Calculated properties

1. surface-hydroxylated α-Al2O3(0001) with bridge-bonded OH at an areal density of 15.3 nm⁻², band of the Mo-O stretch of O bonded to Al and Mo (one mode per cell) at the reacting site before the step O-MoF5* + H2O → O-MoF4(OH)* + HF (earlier: MoF6 binds at O-H and loses F as HF), cell covering 1.4 square nanometres: r2SCAN+rVV10 average length of the stretching bonds 1.759 Å, Cartesian harmonic force constant k coupling the two atoms along their bond 31.9 eV/Å²
2. intermediate in the aqueous cleavage of the Si-H bond of Si-H at a corner of a ten-atom cage cut from silicon and capped with H, as on a (111) face (a cluster model of silicon) by water, 3 further explicit waters, in pure water, associative path; at this point: adduct: B3LYP-D4/C-PCM internuclear distance of the scissile Si–H bond to the leaving group 1.497 Å, new-bond length d(Si–O) 1.871 Å, bond angle between the newly attached and departing groups 92 degrees
3. amorphous Ga2O3, O atom (neighbours Ga at 1.83 Å (which has 4 O), Ga at 1.92 Å (3 O), Ga at 1.92 Å (5 O); 3.17 Å from the defect) at an O vacancy (charge +1; the missing O was bonded to 2 Ga; nearest metals Ga at 1.9 Å, Ga at 2.9 Å, Ga at 3.1 Å, Ga at 3.4 Å and Ga at 3.5 Å): r2SCAN (remark: not checked against measurements; a learned potential made the glass; this form is never the stable one in HSE06) Fermi contact coupling A_iso of ¹⁷O -84.0 MHz, ¹⁷O hyperfine tensor eigenvalue closest to zero -72.0 MHz, intermediate-magnitude ¹⁷O A-tensor principal component -73.0 MHz, principal ¹⁷O HFCC (largest in magnitude) -108 MHz
4. isolated neutral Ti–Au diatomic system, head-on impact, CM-frame energies, lowest electronic state obtained: scalar-relativistic MP2 (remark: not checked against measurements) r_min at 1 eV 1.865 Å, r_min at 3 eV 1.765 Å, r_min at 10 eV 1.575 Å, r_min at 30 eV 1.352 Å, r_min at 100 eV 1.094 Å